DFT results

Al9CuAg2 (P-3); r²SCAN; density of electronic states g(E) within roughly 0.4 eV on either side of the Fermi level: 0.349 states/eV per atom
PdRh5Se8 (F222); rev-vdW-DF2; density of electronic states g(E) within roughly 0.4 eV on either side of the Fermi level: 0.546 states/eV per atom
WTaZr3C5 (Cm), neutral tantalum-on-zirconium antisite defect (site 3 of 3), 30-atom simulation cell; optPBE-vdW; density of electronic states g(E) within roughly 0.4 eV on either side of the Fermi level: 0.279 states/eV per atom
In4Pt3 (R-3m); MGGAC; density of electronic states g(E) within roughly 0.4 eV on either side of the Fermi level: 0.404 states/eV per atom
YScB4 (P6/mmm), neutral Y vacancy, 24-atom cell; r²SCAN; density of electronic states g(E) within roughly 0.4 eV on either side of the Fermi level: 0.242 states/eV per atom
Hf4AuGeN2 (P-6m2), Ga substituting for Au, 1 in 4; LDA (remark: doubtful); density of electronic states g(E) within roughly 0.4 eV on either side of the Fermi level: 0.393 states/eV per atom
Sc3Rh2PdGa3 (P31m); optB88-vdW; density of electronic states g(E) within roughly 0.4 eV on either side of the Fermi level: 0.677 states/eV per atom
Al16Rh7Ti6 (Fm-3m); HSE12; density of electronic states g(E) within roughly 0.4 eV on either side of the Fermi level: 0.360 states/eV per atom
Cu2AuGeTe4 (I-42m), bromine replacing tellurium, 1-in-16 replacement; PBEsol; density of electronic states g(E) within roughly 0.4 eV on either side of the Fermi level: 0.360 states/eV per atom
NiTi3 (Imm2), iron replacing nickel, 1-in-9 replacement; r2SCAN+SOC; density of electronic states g(E) within roughly 0.4 eV on either side of the Fermi level: 1.081 states/eV per atom
Nb3Si2 (P4/mbm), manganese replacing niobium (6-fold site), 1-in-18 replacement; HSEsol; density of electronic states g(E) within roughly 0.4 eV on either side of the Fermi level: 0.390 states/eV per atom; spin polarization near the Fermi level: -1.81 %; total spin magnetic moment of the cell: 4.543 μ_B; largest on-site spin moment: 3.889 μ_B
Ta2GaC (R3m), Zn substituting for Ga, 25% Zn; r²SCAN; density of electronic states g(E) within roughly 0.4 eV on either side of the Fermi level: 0.291 states/eV per atom
Al2Cu3Y (Cmcm), zirconium replacing yttrium, 1-in-4 replacement; r²SCAN; density of electronic states g(E) within roughly 0.4 eV on either side of the Fermi level: 0.411 states/eV per atom
WTiP2 (P-3m1), molybdenum replacing tungsten, 1-in-9 replacement; r2SCAN+SOC; density of electronic states g(E) within roughly 0.4 eV on either side of the Fermi level: 0.437 states/eV per atom
InAgAu (I4mm); PBEsol; density of electronic states g(E) within roughly 0.4 eV on either side of the Fermi level: 0.316 states/eV per atom
CaZn4Al2 (I4/mmm), Cd substituting for Al, 1 in 8; PBEsol; density of electronic states g(E) within roughly 0.4 eV on either side of the Fermi level: 0.365 states/eV per atom